Simulation summary

HSE06 run on (11-20) SrPtAl2 surface [R-3m], 4.3 Å film finished: work function φ = 2.6 eV
PBEsol run on MgPt5Pd2 [I4/mmm], (100) surface, 7.8 Å film finished: work function φ = 5.1 eV
PBEsol run on (11-20) AgInSn surface [R3m], 8.4 Å film finished: work function φ = 4.1 eV
PBEsol+SOC run on (100) UCoP2 surface [P4/nmm], 3.7 Å film finished: work function φ = 4.4 eV
TM run on Ru2GeSi [Fm-3m], (110) surface, 8.4 Å film finished: work function φ = 4.9 eV
r2SCAN run on SrGa2Al [Pnma], (010) surface, 10.4 Å film finished: work function φ = 3.7 eV
HISS run on (110) Pd2NiTe2 surface [Ibam], 10.9 Å film finished: work function φ = 4.8 eV
r2SCAN run on (11-20) ordered Hf0.5Ti1.5CAs surface [P3m1], 8.0 Å film finished: work function φ = 4.2 eV